First-principles data

Crystal & System & Method & Remark & Result \\
\hline
W (110), bare & reaction Hf(NMe2)4 → Hf(NMe2)3* + NMe2* (Hf(NMe2)4 = tetrakis(dimethylamido)hafnium) at a full inhibitor layer of diethyl disulfide (bound by Et2S2 → 2 C2H5S*; 2.7 per nm²), 1.48 nm² supercell & rev-vdW-DF2//r2SCAN+rVV10 & not checked against measurements; a product has no bond to the surface, and might desorb; includes a rearrangement of the surface; the inhibitors move aside, over an unknown barrier & reaction energy from the separated reactants to the adsorbed products 0.25 eV \\
Cu (111), bare & reaction HfCl4 → HfCl3* + Cl* at a full inhibitor layer of diethyl disulfide (bound by Et2S2 → 2 C2H5S*; 2.7 per nm²), less one molecule per cell,, 1.48 nm² supercell & r2SCAN+rVV10 & the inhibitors move aside, over an unknown barrier; the reference layer relaxed to a lower form & Bader charge on the reacting Hf atom in the transition state 2.25 e; Bader charge on the reacting Cl atom in the transition state -0.58 e \\
Ru(0001) surface covered by a quarter monolayer of oxygen on hcp sites in a (2×2) pattern & reaction Hf(NMe2)4 → C8H23HfN4* + H* (by C-H scission, on the surface's metal atoms; Hf(NMe2)4 = tetrakis(dimethylamido)hafnium) at a full inhibitor layer of aniline (bound by aniline → C6H6N* + ½ H2; 4.0 per nm²), 1.76 nm² supercell & r2SCAN+rVV10 & not checked against measurements; a product has no bond to the surface, and might desorb & reaction energy from the separated reactants to the adsorbed products 0.18 eV \\
bare TiN(100) slab & full inhibitor layer of (dimethylamino)dimethyl(octyl)silane (bound by SiMe2(nOct)(NMe2) → SiC12H28N* + ½ H2), 1.78 nm² supercell, coverage of 1.1 molecules/nm² & rev-vdW-DF2//r2SCAN+rVV10 & r2SCAN+rVV10 missed its lab check on layers' densities and losses; this layer may not form & mean ΔEr per molecule -0.95 eV \\
amorphous SiO2 with 4.1 OH per nm² & tricarbonyl(trimethylenemethane)ruthenium adsorbed on a full inhibitor layer of octylphosphonic acid (bound by OctPO3H2 + OH* → PC8H18O3* + H2O; 4.1 per nm²), 1.45 nm² cell, gas at 10 Pa & transition-state theory on r2SCAN+rVV10 & not checked against measurements; one patch of a glass that a learned potential made; the slab has a lower form; with estimated vibrations & log10 θeq of the intact molecule at 250 °C, neglecting reactions -8.8 \\
chlorinated (-111) face of monoclinic-phase HfO2 with 2.3 singly coordinated and 6.9 bridging Cl ligands per nm² & reaction Mo(PhEt)2 → Mo(PhEt)* + PhEt (Mo(PhEt)2 = bis(ethylbenzene)molybdenum), lateral cell area 1.31 nm², under 10 Pa of gas & transition-state theory on optB88-vdW//r2SCAN+rVV10 & not checked against measurements; includes the strain of a crowded layer & kB T² d ln k_des/dT for the gaseous product at 250 °C 0.71 eV; lg(k_des/s⁻¹) for gaseous product desorption, T = 250 °C 9.8 \\